Q: What does DFT-LDA give for a (010) film of TiGe2 (about 11 Å thick, with Al for the outermost Ge)?
A: The N(E) within ~0.2 eV of E$_F$ is 0.696 states/eV per atom.

Q: What does GGA-PBEsol give for a (11-20)-oriented surface of TaNbN$_2$ in P-6m2 (film 8.9 angstroms in thickness)?
A: The N(E) within ~0.2 eV of E$_F$ is 0.376 states/eV per atom.

Task: estimate the GGA-PBEsol result for a (1 1 0)-oriented surface of Au$_3$Cu in P4/mmm (film 4.1 angstroms in thickness).
Answer: N(E) within ~0.2 eV of E$_F$ 0.364 states/eV per atom

Task: estimate the GGA-PBE result for a (0 0 1)-oriented surface of Ni (film 7.0 angstroms in thickness).
Answer: N(E) within ~0.2 eV of E$_F$ 1.849 states/eV per atom, spin polarization P close to the Fermi level -82.14 % and highest spin moment of any atom 0.712 μ_B

Task: estimate the AM05 result for a (0 0 1)-oriented surface of CrB-type BaPb (film 12.0 angstroms in thickness).
Answer: N(E) within ~0.2 eV of E$_F$ 0.677 states/eV per atom

Q: What does DFT-LDA give for HfTiN$_2$ in P4/mmm?
A: The N(E) within ~0.2 eV of E$_F$ is 0.393 states/eV per atom and the ⟨v$_F$⟩ is 7.611 10⁵ m/s.

Task: estimate the vdW-DF2 result for a 2D form of NbWS$_3$Se in C2/m (2L).
Answer: N(E) within ~0.2 eV of E$_F$ 0.582 states/eV per atom

Task: estimate the optB88-vdW result for AuCuSn$_2$ in P-3m1.
Answer: N(E) within ~0.2 eV of E$_F$ 0.318 states/eV per atom and ⟨v$_F$⟩ 11.62 10⁵ m/s

Task: estimate the WC result for a (0 1 0)-oriented surface of CoNiSi$_2$ in Pmn2$_1$ (film 10.3 angstroms in thickness).
Answer: N(E) within ~0.2 eV of E$_F$ 0.703 states/eV per atom

Task: estimate the GGA-PBEsol result for a (0 1 0)-oriented surface of HfZrTiN$_3$ in Imm2 (film 8.9 angstroms in thickness).
Answer: N(E) within ~0.2 eV of E$_F$ 0.450 states/eV per atom

Q: What does rev-vdW-DF2 give for a 2D form of TaMoS$_4$ in C2/m (2L)?
A: The N(E) within ~0.2 eV of E$_F$ is 0.451 states/eV per atom.

Task: estimate the GGA-PBE result for a (11-20)-oriented surface of MnFe$_2$Co in P3m1 (film 7.3 angstroms in thickness) (remark: doubtful).
Answer: N(E) within ~0.2 eV of E$_F$ 2.070 states/eV per atom

Q: What does optB86b-vdW give for a slab cut parallel to the (110) plane of W (ca. 11 Å thick)?
A: The N(E) within ~0.2 eV of E$_F$ is 0.696 states/eV per atom.

Q: What does DFT-LDA give for a 2D form of 1T-FeCl$_2$ in P-3m1 (1 monolayer)?
A: The N(E) within ~0.2 eV of E$_F$ is 0.823 states/eV per atom, the spin polarization P close to the Fermi level is -100 % and the highest spin moment of any atom is 3.389 μ_B.

Task: estimate the PBE+D3(BJ) result for a sheet of Ti3SnS8 in P-3m1 (2 layers) (remark: doubtful).
Answer: N(E) within ~0.2 eV of E$_F$ 0.071 states/eV per atom

Q: What does r²SCAN give for a (1 0 0)-oriented surface of Ni$_2$Cu$_5$ in C2/m (film 8.2 angstroms in thickness)?
A: The N(E) within ~0.2 eV of E$_F$ is 0.610 states/eV per atom.

Task: estimate the GGA-PBEsol result for a (0 1 0)-oriented surface of PtPdGe$_2$ in P2$_1$/m (film 3.6 angstroms in thickness).
Answer: N(E) within ~0.2 eV of E$_F$ 0.376 states/eV per atom

Q: What does DFT-LDA give for a (11-20)-oriented surface of CdPb in R-3m (film 11.8 angstroms in thickness)?
A: The N(E) within ~0.2 eV of E$_F$ is 0.492 states/eV per atom.

Task: estimate the PBE+rVV10L result for a sheet of NbSeTe in P63mc (3 layers).
Answer: N(E) within ~0.2 eV of E$_F$ 1.022 states/eV per atom

Task: estimate the WC result for a (1 1 0)-oriented surface of CsCl-type LiHg in Pm-3m (film 9.2 angstroms in thickness).
Answer: N(E) within ~0.2 eV of E$_F$ 0.375 states/eV per atom

Q: What does DFT-LDA give for a sheet of 1T-VTe2 in P-3m1 (1 layer)?
A: The N(E) within ~0.2 eV of E$_F$ is 0.732 states/eV per atom, the spin polarization P close to the Fermi level is -15.03 % and the highest spin moment of any atom is 0.657 μ_B.

Task: estimate the GGA-PBEsol result for a (1 0 0)-oriented surface of CaPd$_2$As$_2$ in I4/mmm (film 8.6 angstroms in thickness) (remark: doubtful).
Answer: N(E) within ~0.2 eV of E$_F$ 0.451 states/eV per atom

Task: estimate the GGA-PBE result for the (110) surface of B2 HfRu in Pm-3m (13.6 Å film).
Answer: N(E) within ~0.2 eV of E$_F$ 0.521 states/eV per atom

Q: What does rVV10 give for a (1 1 0)-oriented surface of Hf$_2$RuNi in Fm-3m (film 9.1 angstroms in thickness)?
A: The N(E) within ~0.2 eV of E$_F$ is 0.747 states/eV per atom.

Q: What does GGA-PBE give for a (110) film of AlCu (about 8 Å thick) (remark: doubtful)?
A: The N(E) within ~0.2 eV of E$_F$ is 0.411 states/eV per atom.

Task: estimate the GGA-PBE result for the (0001) surface of hcp Pb in P63/mmc (14.9 Å film).
Answer: N(E) within ~0.2 eV of E$_F$ 0.701 states/eV per atom

Q: What does r²SCAN give for a (0 0 1)-oriented surface of V$_4$GaS$_8$ in F-43m (film 14.6 angstroms in thickness)?
A: The N(E) within ~0.2 eV of E$_F$ is 0.230 states/eV per atom, the spin polarization P close to the Fermi level is -56.03 % and the highest spin moment of any atom is 1.569 μ_B.

Task: estimate the r²SCAN+rVV10 result for Pt$_2$SSe$_3$ in Cm.
Answer: N(E) within ~0.2 eV of E$_F$ 0.078 states/eV per atom

Q: What does GGA-PBEsol give for the (100) surface of CePt2Si2 in P4/nmm (8.4 Å film) (remark: doubtful)?
A: The N(E) within ~0.2 eV of E$_F$ is 1.499 states/eV per atom.

Task: estimate the r²SCAN result for a (10-10)-oriented surface of MgCo$_2$ in P6$_3$/mmc (film 12.3 angstroms in thickness).
Answer: N(E) within ~0.2 eV of E$_F$ 0.665 states/eV per atom, spin polarization P close to the Fermi level -54.93 % and highest spin moment of any atom 1.905 μ_B

Task: estimate the r²SCAN result for a (0001)-oriented surface of BaSr$_4$ in R-3m (film 17.2 angstroms in thickness).
Answer: N(E) within ~0.2 eV of E$_F$ 1.783 states/eV per atom

Q: What does GGA-PBEsol give for Cu?
A: The N(E) within ~0.2 eV of E$_F$ is 0.290 states/eV per atom and the ⟨v$_F$⟩ is 11.06 10⁵ m/s.